| Formula | System | Method | Remark | Mean Born effective charge Z*_aa of Nb [e] | Site-averaged b-axis Born effective charge of niobium [e] | Average Born effective charge of Nb along the c axis [e] | Mean Born effective charge Z*_aa of O [e] | Site-averaged b-axis Born effective charge of oxygen [e] | Average Born effective charge of O along the c axis [e] |
|---|---|---|---|---|---|---|---|---|---|
| BaTiO3-based perovskite alloy with 1 Nb on the Ti sublattice and 1 N on the O sublattice per 8 formula units | lowest-energy configuration found, zero stress, space group Cm, pseudocubic axes with a ≤ b ≤ c | PBEsol on r²SCAN+rVV10 geometries | not checked against measurements | 7.01 | 7.01 | 6.61 | -3.10 | -3.10 | -2.77 |